First-principles data

Task: estimate the r2SCAN+U result for F<sub>8</sub>Fe<sub>3</sub> in P-1.
Answer: theoretical density 3.71 g/cm³ and energy above the convex hull of competing phases 55 meV per atom

Q: What does r2SCAN give for Ca4Mn3RuSi4 in P-4m2?
A: The calculated energy band gap is 0.00 eV.

Task: estimate the r2SCAN result for Lu<sub>2</sub>MgO<sub>4</sub> in Fd-3m.
Answer: theoretical density 7.70 g/cm³ and E<sub>coh</sub> 6.58 eV per atom

Task: estimate the r2SCAN result for CdPd3S4 in Pm-3n.
Answer: theoretical density 6.37 g/cm³, E<sub>coh</sub> 3.58 eV per atom and density of states at the Fermi level 0.07 per eV per atom

Task: estimate the r2SCAN+U result for BCrO<sub>3</sub> in Pnma.
Answer: lowest energy among non-FM spin configurations, referenced to FM -1 meV per magnetic atom

Q: What does r2SCAN give for CuEuP in I4<sub>1</sub>md?
A: The theoretical density is 7.07 g/cm³, the energy above the convex hull of competing phases is 28 meV per atom, the E<sub>coh</sub> is 4.15 eV per atom and the density of states at the Fermi level is 0.68 per eV per atom.

Q: What does r2SCAN give for T2-Al<sub>2</sub>C<sub>2</sub>Mg?
A: The ΔH<sub>f</sub> is -0.20 eV per atom.

Q: What does r2SCAN+U give for V5F12 in P2 (remark: the magnetic order is undecided)?
A: The largest atomic magnetic moment is 2.24 μB, the spontaneous magnetization is 0.00 T and the lowest energy among non-FM spin configurations, referenced to FM is -25.3 meV per magnetic atom.

Task: estimate the HSE06 result for CaCuSb in P6<sub>3</sub>/mmc.
Answer: ΔH<sub>f</sub> -0.81 eV per atom

Task: estimate the r2SCAN+rVV10 result for Na<sub>2</sub>Se<sub>2</sub>Sn in P-3m1.
Answer: total magnetic moment per atom 0.00 μB/atom

Q: What does r2SCAN give for As<sub>2</sub>GeK<sub>2</sub> in Ibam?
A: The theoretical density is 3.23 g/cm³, the energy above the convex hull of competing phases is -39 meV per atom and the E<sub>coh</sub> is 2.78 eV per atom.

Task: estimate the HSE06 result for Ba<sub>4</sub>Ge<sub>3</sub>PbRa<sub>4</sub> in Pm.
Answer: calculated energy band gap 0.16 eV